formula & case & theory & remark & result \\
\hline
HI* → H* + I* on O-precovered Mo(110) (10.7 O/nm²) & slab cell with a surface area of 1.12 nm² & harmonic transition-state theory on r2SCAN+rVV10//rev-vdW-DF2 & the same calculation in rev-vdW-DF2 missed its lab check on clean surfaces' barriers; the layer has a lower arrangement that the search missed; the saddle is mainly another motion than the bond's breaking & log10 of the forward rate constant in s⁻¹ (200 °C) 10.2; log10 of the forward rate constant in s⁻¹ (300 °C) 10.7; log10 of the forward rate constant in s⁻¹ (400 °C) 11.1 \\
conversion of Al(CH$_{3}$CH(CH$_{2}$)CH$_{3}$)3* and TiBr$_{4}$* to Al(CH$_{3}$CH(CH$_{2}$)CH$_{3}$)3Br* and TiBr$_{3}$* on aluminum-terminated γ-TiAl(110) & - & harmonic transition-state theory on RPBE//rev-vdW-DF2 & may include the slab's own magnetism; the saddle is only one stage's, and another may be higher; DFT didn't follow the whole path & log10 of the forward rate constant in s⁻¹ (200 °C, per site at unit coverages) 10.4; log10 of the forward rate constant in s⁻¹ (300 °C, per site at unit coverages) 11.0; log10 of the forward rate constant in s⁻¹ (400 °C, per site at unit coverages) 11.5; log10 of the backward rate constant in s⁻¹ (300 °C, per site at unit coverages) 6.7 \\
reaction Mo((CH3)3CNH)((CH3)3CN)(NH)* → Mo((CH3)3CN)2(NH)* + H* on Mo/N-terminated β-Mo2N(001) & - & harmonic transition-state theory on r2SCAN+rVV10//rev-vdW-DF2 & the same calculation in rev-vdW-DF2 missed its lab check on barriers & log10 of the forward rate constant in s⁻¹ (200 °C) 4.3; log10 of the forward rate constant in s⁻¹ (300 °C) 5.9; log10 of the forward rate constant in s⁻¹ (400 °C) 7.0; log10 of the backward rate constant in s⁻¹ (300 °C, per site at unit coverages) 1.3 \\
the reaction Ti(NH3)Cl* → Ti(NH2)Cl* + H* on N/Ti-terminated TiN(100) & - & harmonic transition-state theory on rev-vdW-DF2 & this method missed its lab check on barriers & log10 of the forward rate constant in s⁻¹ (200 °C) 9.0; log10 of the forward rate constant in s⁻¹ (300 °C) 9.5; log10 of the forward rate constant in s⁻¹ (400 °C) 9.8; log10 of the backward rate constant in s⁻¹ (300 °C, per site at unit coverages) 1.8 \\
cyclo[C(CH$_{2}$CH$_{3}$)CH(O)CHCHCHCH]_ad + O_ad → cyclo[C(CH$_{2}$CH$_{2}$)CH(O)CHCHCHCH]_ad + OH_ad on the (10$\bar{1}$1) surface of Ru & - & harmonic transition-state theory on r2SCAN+rVV10//rev-vdW-DF2 & the same calculation in rev-vdW-DF2 missed its lab check on barriers & log10 of the forward rate constant in s⁻¹ (200 °C, per site at unit coverages) -1.1; log10 of the forward rate constant in s⁻¹ (300 °C, per site at unit coverages) 1.2; log10 of the forward rate constant in s⁻¹ (400 °C, per site at unit coverages) 2.8; log10 of the backward rate constant in s⁻¹ (300 °C, per site at unit coverages) 2.6 \\
the reaction SiH2N(C(CH3)(NCH(CH3)2))(CH(CH3)2)* → iPr-amd* + SiH2* on Ni/Si-terminated NiSi(111) & iPr-amd: N,N'-diisopropylacetamidinate & harmonic transition-state theory on rev-vdW-DF2 & this method missed its lab check on barriers & log10 of the forward rate constant in s⁻¹ (200 °C) 5.3; log10 of the forward rate constant in s⁻¹ (300 °C) 6.5; log10 of the forward rate constant in s⁻¹ (400 °C) 7.4; log10 of the backward rate constant in s⁻¹ (300 °C, per site at unit coverages) 3.1 \\
the reaction (EtCp)* → cyclo[C(CHCH3)CHCHCHCH]* + H* on Al/Co-terminated CoAl(110) & - & harmonic transition-state theory on r2SCAN+rVV10//rev-vdW-DF2 & the same calculation in rev-vdW-DF2 missed its lab check on barriers; the slab's lower magnetic state isn't used & log10 of the forward rate constant in s⁻¹ (200 °C) 12.2; log10 of the forward rate constant in s⁻¹ (300 °C) 12.2; log10 of the forward rate constant in s⁻¹ (400 °C) 12.2; log10 of the backward rate constant in s⁻¹ (300 °C, per site at unit coverages) 5.7 \\
the reaction Sc(cyclo[CCHCHCHCH])Cp2* → ScCp2* + cyclo[CCHCHCHCH]* on Al/Sc-terminated Al3Sc(111) & - & harmonic transition-state theory on RPBE//rev-vdW-DF2 & the surface itself rearranges & log10 of the forward rate constant in s⁻¹ (200 °C) 5.6; log10 of the forward rate constant in s⁻¹ (300 °C) 6.8; log10 of the forward rate constant in s⁻¹ (400 °C) 7.6; log10 of the backward rate constant in s⁻¹ (300 °C, per site at unit coverages) 7.3 \\
the reaction Al(C2H5)F* → AlF* + C2H5* on Al/Ir-terminated IrAl(110) & - & harmonic transition-state theory on RPBE//rev-vdW-DF2 & - & log10 of the forward rate constant in s⁻¹ (200 °C) 2.7; log10 of the forward rate constant in s⁻¹ (300 °C) 4.4; log10 of the forward rate constant in s⁻¹ (400 °C) 5.6; log10 of the backward rate constant in s⁻¹ (300 °C, per site at unit coverages) 4.6 \\
the reaction Si(CH3)2(N(C(CH3)(NCH3))(CH3))* → Si(CH3)(N(C(CH3)(NCH3))(CH3))* + CH3* on Ir(111) & - & harmonic transition-state theory on optB88-vdW//rev-vdW-DF2 & the same calculation in rev-vdW-DF2 missed its lab check on barriers; only an estimate, as no saddle converged & log10 of the forward rate constant in s⁻¹ (200 °C) 6.7; log10 of the forward rate constant in s⁻¹ (300 °C) 7.7; log10 of the forward rate constant in s⁻¹ (400 °C) 8.4; log10 of the backward rate constant in s⁻¹ (300 °C, per site at unit coverages) 3.1 \\
PH$_{2}$* -> PH* + H* on PtSi(011) with Si termination, in the b < a < c setting & - & harmonic transition-state theory on rev-vdW-DF2 & this method missed its lab check on barriers; the barrier may be too low, as DFT didn't follow the whole path & log10 of the forward rate constant in s⁻¹ (200 °C) 3.9; log10 of the forward rate constant in s⁻¹ (300 °C) 5.3; log10 of the forward rate constant in s⁻¹ (400 °C) 6.4; log10 of the backward rate constant in s⁻¹ (300 °C, per site at unit coverages) 4.1 \\
the reaction SiF2I* → SiF2* + I* on Si-terminated NbSi2(10-12) & - & harmonic transition-state theory on RPBE//rev-vdW-DF2 & - & log10 of the forward rate constant in s⁻¹ (200 °C) 11.4; log10 of the forward rate constant in s⁻¹ (300 °C) 11.6; log10 of the forward rate constant in s⁻¹ (400 °C) 11.8; log10 of the backward rate constant in s⁻¹ (300 °C, per site at unit coverages) 7.9 \\
SiClF(a) → SiF(a) + Cl(a) on the (110) face of CsCl-prototype RuSi terminated by both Ru and Si & - & harmonic transition-state theory on optB88-vdW//rev-vdW-DF2 & the same calculation in rev-vdW-DF2 missed its lab check on barriers & log10 of the forward rate constant in s⁻¹ (200 °C) 5.8; log10 of the forward rate constant in s⁻¹ (300 °C) 7.0; log10 of the forward rate constant in s⁻¹ (400 °C) 7.8; log10 of the backward rate constant in s⁻¹ (300 °C, per site at unit coverages) 11.4 \\
the reaction SiCl3N(C(CH3)(NCH(CH3)2))(CH(CH3)2)* → SiCl2N(C(CH3)(NCH(CH3)2))(CH(CH3)2)* + Cl* on Si-terminated CoSi2(111) & - & harmonic transition-state theory on r2SCAN+rVV10//rev-vdW-DF2 & the same calculation in rev-vdW-DF2 missed its lab check on barriers; a lower, chelated state may have been missed & log10 of the forward rate constant in s⁻¹ (200 °C) 0.7; log10 of the forward rate constant in s⁻¹ (300 °C) 2.7; log10 of the forward rate constant in s⁻¹ (400 °C) 4.2 \\
I–Si bond cleavage in adsorbed SiI on Cu(111), leaving I* and Si* & - & harmonic transition-state theory on rev-vdW-DF2 & this method missed its lab check on barriers; the saddle is mainly another motion than the bond's breaking & log10 of the forward rate constant in s⁻¹ (200 °C) 10.3; log10 of the forward rate constant in s⁻¹ (300 °C) 10.7; log10 of the forward rate constant in s⁻¹ (400 °C) 10.9; log10 of the backward rate constant in s⁻¹ (300 °C, per site at unit coverages) 7.9 \\
reaction Al(iPr-amd)(C2H5)2* → Al(iPr-amd)(C2H5)* + C2H5* on Al/Ni-terminated NiAl(110) & iPr-amd: N,N'-diisopropylacetamidinate & harmonic transition-state theory on RPBE//rev-vdW-DF2 & the reactant is unbound in this method, so this means little & log10 of the forward rate constant in s⁻¹ (200 °C) -2.5; log10 of the forward rate constant in s⁻¹ (300 °C) -0.1; log10 of the forward rate constant in s⁻¹ (400 °C) 1.6 \\